Calculated properties

Calculations on Hg2SSe (P-4m2, tetragonal) with WC yield a heat of formation of -0.21 eV per atom.
Calculations on LiAgF2 (P6_3/mmc, hexagonal) with HSE06 yield a calculated bandgap energy of 3.53 eV.
Calculations on LuYTa2O8 (P2, monoclinic) with r²SCAN+rVV10 yield a reciprocal of the direction-averaged inverse hole effective mass of 1.897 mₑ.
Calculations on diamond cubic tin (under biaxial strain of -0.5% in the (110) plane) with r2SCAN yield a D(E) averaged from about 0.2 eV below to about 0.2 eV above E_F of 0.029 states/eV per atom, an E_strained − E_unstrained of 0.490 meV atom⁻¹ and an average of the two in-plane principal stresses (tension taken as positive) of -0.452 GPa.